Calculated properties

Formula & System & Functional & Remark & ⁶⁹Ga isotropic hyperfine coupling constant [MHz] & ⁶⁹Ga principal hyperfine coupling (smallest in magnitude) [MHz] & Principal ⁶⁹Ga hyperfine coupling constant of intermediate magnitude [MHz] & Largest-magnitude principal value of the ⁶⁹Ga hyperfine tensor [MHz] \\
\hline
Ga2O3 in the amorphous state & Ga atom (neighbours O at 1.83, 1.83, 1.88 and 1.90 Å; nearest metal Ga at 2.99 Å; 2.45 Å from the defect) at interstitial H (charge 0; as unbonded H; nearest metals Ga at 2.4 Å, Ga at 2.4 Å, Ga at 2.5 Å, Ga at 2.7 Å and Ga at 3.0 Å) & r2SCAN meta-GGA & a learned potential made the glass; this method's Ga and In couplings were 30 to 70% too small in two measured radicals; the isotropic part lacks core polarization; this form is never the stable one in HSE06 & -50.2 & -49.3 & -50.5 & -50.7 \\
InGaZnO4 (amorphous, quench rate = 270 K/ps) & Ga atom (neighbours O at 1.87, 1.92, 1.98, 1.99 and 2.06 Å; nearest metal In at 3.00 Å; 4.92 Å from the defect) at an O vacancy (charge +1; the missing O was bonded to 1 In, 1 Ga and 2 Zn; nearest metals Ga at 1.8 Å, In at 2.1 Å, Zn at 2.3 Å, Zn at 2.5 Å and In at 3.6 Å) & HSE06 on r²SCAN geometries & not checked against measurements; a learned potential made the glass; this method's Ga and In couplings were 30 to 70% too small in two measured radicals; the isotropic part lacks core polarization; this form is never the stable one in HSE06 & 71.3 & 68.6 & 68.7 & 76.6 \\
amorphous Ga-Zn-O with Ga:Zn = 5:1 & Ga atom (neighbours O at 1.82, 1.84, 1.87 and 1.88 Å; nearest metal Ga at 3.08 Å; 4.63 Å from the defect) at an O vacancy (charge +1; the missing O was bonded to 3 Ga; nearest metals Ga at 1.8 Å, Ga at 2.1 Å, Ga at 2.6 Å, Ga at 3.1 Å and Ga at 3.1 Å) & LAK on r²SCAN geometries & not checked against measurements; a learned potential made the glass; the isotropic part lacks core polarization; this form is never the stable one in HSE06 & 80.5 & 78.0 & 78.1 & 85.4 \\